First-principles data

Q: What does rev-vdW-DF2//r2SCAN+rVV10 give for the reaction [C6H17N2Si]* + Mo(PhEt)2 → [C6H17N2Si]Mo(PhEt)* + PhEt (Mo(PhEt)2 = bis(ethylbenzene)molybdenum) at a full inhibitor layer of bis(dimethylamino)dimethylsilane (bound by SiMe2(NMe2)2 → SiC6H17N2* + ½ H2; 2.0 per nm²) on clean (110) surface of molybdenum (1.54 nm² cell) (remark: not checked against measurements; a structure isn't fully relaxed)?
A: The reaction energy from the separated reactants to the separated products is 2.40 eV.

Task: estimate the RPBE//rev-vdW-DF2 result for H atom transfer from adsorbed Ta(C2H5)F4 to the Al-terminated Al3Ta(110) surface, leaving Ta(C2H4)F4* (remark: this method puts whole depositions too far uphill).
Answer: reaction energy with each species adsorbed separately 0.23 eV

Task: estimate the optB88-vdW//rev-vdW-DF2 result for H atom transfer from adsorbed CH3CHCH to the Si-terminated NiSi2(111) surface, leaving CH3CCH* (remark: not checked against measurements).
Answer: reaction energy with each species adsorbed separately 0.45 eV

Task: estimate the HSE06-D3(BJ)//r2SCAN+rVV10 result for the reaction Ge (adatom) + Si (top layer) → Ge (top layer) + Si (adatom) (an adatom's exchange into the top layer) on clean Si(001)-2×1, strained by +1.5% in its plane (2.44 nm² cell) (remark: not checked against measurements; a bare dimer is flat rather than buckled in some state; its electronic state is in doubt; on this stretched face a flat dimer may be lower).
Answer: reaction energy (negative = exothermic) 0.23 eV

Q: What does r2SCAN+rVV10//rev-vdW-DF2 give for the dissociation of adsorbed CH3C(CH2)(CH3)NH2 into adsorbed CH3C(CH)(CH3)NH2 and H on Ir(111) (remark: not checked against measurements)?
A: The reaction energy with each species adsorbed separately is -0.32 eV.

Task: estimate the r2SCAN+rVV10//rev-vdW-DF2 result for the decomposition of surface-bound SiH3N(CH3)2 to surface-bound N(CH3)2 and SiH3 on silicon-terminated CoSi2(111) (remark: not checked against measurements).
Answer: reaction energy with each species adsorbed separately -0.73 eV

Q: What does HSE06-D3(BJ)//r2SCAN+rVV10 give for the reaction GeH4(g) → GeH3* + H* (dissociative adsorption) at neighbouring atoms of two dimers in one row (bare Si and bare Si) on bare Si(001)-2×1 surface (2.36 nm² cell) (remark: not checked against measurements; other bonds change too; the product isn't quite the equation's)?
A: The energy change on going from the separated reactants to the product is -1.85 eV.

Task: estimate the rev-vdW-DF2 result for the reaction Rh(Cp)* + O* → Rh* + cyclo[CH(O)CHCHCHCH]* on Rh(111) (remark: this method puts whole depositions too far uphill).
Answer: reaction energy with each species adsorbed separately 1.06 eV

Q: What does rev-vdW-DF2//r2SCAN+rVV10 give for the reaction O-H* + Hf(NMe2)4 → O-Hf(NMe2)3* + HNMe2 (Hf(NMe2)4 = tetrakis(dimethylamido)hafnium) at a full inhibitor layer of butanethiol (bound by BuSH + OH* → C4H9S* + H2O; 3.0 per nm²), less one molecule per cell, on hydroxylated monoclinic ZrO2(-111), with 4.5 bridging OH per nm² (1.33 nm² cell) (remark: not checked against measurements)?
A: The E(adsorbed products) − E(separated reactants) is -0.77 eV.

Task: estimate the optB88-vdW//r2SCAN+rVV10 result for the reaction Mo(cht)(CO)3 → Mo(cht)(CO)2* + CO (Mo(cht)(CO)3 = tricarbonyl(cycloheptatriene)molybdenum) on β-Si3N4(0001) with surface group densities of 6.0 nm⁻² (OH) and 6.0 nm⁻² (NH) (1.50 nm² cell) (remark: not checked against measurements; the slab has a lower form).
Answer: E(adsorbed products) − E(separated reactants) 0.27 eV, reaction energy from the separated reactants to the separated products 0.50 eV and by-product desorption energy 0.22 eV

Q: What does rev-vdW-DF2 give for the reaction Al(CH3)F2* → Al(CH3)F* + F* on W(110) (remark: this method puts whole depositions too far uphill)?
A: The reaction energy with each species adsorbed separately is 0.52 eV.

Q: What does r2SCAN+rVV10 give for the reaction O-H* + O-GaMe2* → (O)2GaMe* + CH4 (later ligand exchange; following O-H* + GaMe3 → O-GaMe2* + CH4; the grafted Ga is bonded to one O and one OH of the surface) on hydroxylated α-Al2O3 substrate, (0001) face, bridging OH site density 15.3 nm⁻² (1.37 nm² cell) (remark: not checked against measurements)?
A: The reaction energy with products at infinite separation is -0.38 eV, the pre-desorption reaction energy (to adsorbed products) is -0.56 eV and the product desorption energy is 0.18 eV.